Simulation summary

GeO₆V₂ [C2/m] (without spin polarization) was studied in MS-B86bl (remark: doubtful: the average over energy may be far from the value at the Fermi level itself, and can even change the other way), where its density of states within about 0.4 eV of the Fermi energy equals 0.600 states/eV per atom.

Within PBEsol+SOC, Mo₆S₈U [R3̄] is found to have a density of states within about 0.4 eV of the Fermi energy of 0.463 states/eV per atom, a largest atomic spin magnetic moment of 1.814 μ_B and a magnitude of the largest atomic orbital magnetic moment of 2.956 μ_B.

Within r²SCAN+rVV10, Al₃GaMn₄ [Pmmm] (without spin polarization) is found to have a density of states within about 0.4 eV of the Fermi energy of 1.759 states/eV per atom.

Within r2SCAN meta-GGA, Al₆CaEu₂Ge₆ [P3̄1m] (under biaxial strain of -4.5% in the (0001) plane, other dimensions fixed) is found to have a density of states within about 0.4 eV of the Fermi energy of 0.777 states/eV per atom, a degree of spin polarisation around E_F of 89.12 % and a largest atomic spin magnetic moment of 6.468 μ_B.

RuTa₄W₃ [Pmmm] was studied in r2SCAN meta-GGA, where its density of states within about 0.4 eV of the Fermi energy equals 0.474 states/eV per atom.

Hf₂N₄NbV [P1̄] (80% unlike-species pairs, P1̄ ordering) was studied in HSE06 hybrid DFT, where its density of states within about 0.4 eV of the Fermi energy equals 0.113 states/eV per atom.

AlIn₃Sb₄ [C2/c] was studied in r2SCAN meta-GGA, where its density of states within about 0.4 eV of the Fermi energy equals 0.498 states/eV per atom.

Within AM05, Ba₄CdLi₃Pd₄Zn₄ [R3m] is found to have a density of states within about 0.4 eV of the Fermi energy of 0.554 states/eV per atom.

S₃SeTiW [P3m1] (cell parameters taken from NbWS₃Se) was studied in optB86b-vdW, where its density of states within about 0.4 eV of the Fermi energy equals 0.289 states/eV per atom.

Co2C [Pbcn] was studied in r2SCAN meta-GGA, where its density of states within about 0.4 eV of the Fermi energy equals 1.067 states/eV per atom, its Hill shear modulus equals 96.09 GPa, its Young's modulus (Voigt–Reuss–Hill average) equals 259.7 GPa, its Poisson's ratio (Voigt–Reuss–Hill average) equals 0.351, its isotropic aggregate V_P equals 7.188 km/s and its v_t (polycrystal) equals 3.440 km/s.

Within r²SCAN+D3(BJ)+SOC, TiTe2 [Pa-3] is found to have a density of states within about 0.4 eV of the Fermi energy of 0.540 states/eV per atom, a largest atomic spin magnetic moment of 1.374 μ_B, a magnitude of the largest atomic orbital magnetic moment of 0.055 μ_B and a ΔE vs. 1T structure of 238.0 meV/atom.

Se₈V₃Zr [R3̄m] was studied in rev-vdW-DF2, where its density of states within about 0.4 eV of the Fermi energy equals 0.619 states/eV per atom, its degree of spin polarisation around E_F equals 39.26 % and its largest atomic spin magnetic moment equals 0.944 μ_B.

S₈Se₂Sn₄V [P3m1] was studied in rev-vdW-DF2, where its density of states within about 0.4 eV of the Fermi energy equals 0.228 states/eV per atom, its degree of spin polarisation around E_F equals 66.44 % and its largest atomic spin magnetic moment equals 1.230 μ_B.

Within DFT-LDA, S₃SeVW [P3m1] is found to have a density of states within about 0.4 eV of the Fermi energy of 0.408 states/eV per atom, a degree of spin polarisation around E_F of -5.73 % and a largest atomic spin magnetic moment of 0.465 μ_B.

Within r²SCAN+rVV10, Cu₂O₆Sn₃Zn [P4mm] (cell parameters taken from Cd₂Sn₃ZnO₆) is found to have a density of states within about 0.4 eV of the Fermi energy of 0.278 states/eV per atom.

InSb [Pmna] was studied in r²SCAN+SOC, where its density of states within about 0.4 eV of the Fermi energy equals 0.496 states/eV per atom.